{"formula": "Na3WO4Cl", "sg": "P4/nmm", "xc": "HSE", "calculated minimum vertical gap between the valence and conduction bands [eV]": 6.30, "calculated electronic band gap Eg with SOC included [eV]": 6.26, "calculated lowest direct bandgap including spin-orbit interaction [eV]": 6.30}
{"formula": "Pb2CoPoO6", "sg": "P-1", "xc": "HSE", "calculated minimum vertical gap between the valence and conduction bands [eV]": 1.31, "calculated electronic band gap Eg with SOC included [eV]": 1.19}
{"formula": "Cs2LiVS4", "sg": "Fddd", "xc": "HSE", "calculated minimum vertical gap between the valence and conduction bands [eV]": 2.62, "calculated electronic band gap Eg with SOC included [eV]": 2.62}
{"formula": "sodium strontium uranium oxide (Na2SrU2O7)", "sg": "I4/mmm", "xc": "HSE", "calculated minimum vertical gap between the valence and conduction bands [eV]": 3.85}
{"formula": "BaLu2CuO5", "sg": "Pnma", "xc": "r²SCAN+U", "calculated minimum vertical gap between the valence and conduction bands [eV]": 2.08}
{"formula": "CrSI", "sg": "Pmmn", "xc": "HSE", "calculated minimum vertical gap between the valence and conduction bands [eV]": 1.53, "calculated electronic band gap Eg with SOC included [eV]": 1.25}
{"formula": "Tl2TcI2Cl4", "sg": "C2/m", "xc": "HSE", "calculated minimum vertical gap between the valence and conduction bands [eV]": 2.19}
{"formula": "barium cadmium bromide (Ba2CdBr6)", "sg": "P21/c", "xc": "HSE", "calculated minimum vertical gap between the valence and conduction bands [eV]": 4.65, "calculated electronic band gap Eg with SOC included [eV]": 4.59}
{"formula": "strontium cerium neptunium nitride (Sr3CeNp2N6)", "sg": "C2/m", "xc": "HSE", "calculated minimum vertical gap between the valence and conduction bands [eV]": 1.19}
{"formula": "silver gallium chloride (AgGaCl5)", "sg": "C2/c", "xc": "HSE", "calculated minimum vertical gap between the valence and conduction bands [eV]": 1.50}
{"formula": "MnBrCl", "sg": "C2/m", "xc": "HSE", "calculated minimum vertical gap between the valence and conduction bands [eV]": 4.50}
{"formula": "CdSbP", "sg": "C2", "xc": "GW (G0W0 from r²SCAN)", "calculated minimum vertical gap between the valence and conduction bands [eV]": 1.20, "Z factor at the valence band edge": 0.77, "quasi-particle pole strength at the conduction band bottom": 0.78, "calculated electronic band gap Eg with SOC included [eV]": 0.67, "calculated lowest direct bandgap including spin-orbit interaction [eV]": 1.13}